Computed values

In4Cu (P4/mmm, tetragonal) by r²SCAN → 3d-projected electron count per Cu site in the occupied bands 9.7, centroid of the occupied Cu 3d PDOS (EF = 0) -3.58 eV, 5s-projected electron count per In site in the occupied bands 1.2, centroid of the occupied In 5s PDOS (EF = 0) -5.32 eV, 5p-projected electron count per In site in the occupied bands 2.0, centroid of the occupied In 5p PDOS (EF = 0) -3.17 eV
Pd2AgO4 (C2/m, monoclinic) by r²SCAN → 4d-projected electron count per Ag site in the occupied bands 9.8, centroid of the occupied Ag 4d PDOS (EF = 0) -3.40 eV, 4d-projected electron count per Pd site in the occupied bands 8.1, centroid of the occupied Pd 4d PDOS (EF = 0) -4.43 eV, 2p-projected electron count per O site in the occupied bands 4.8, centroid of the occupied O 2p PDOS (EF = 0) -4.92 eV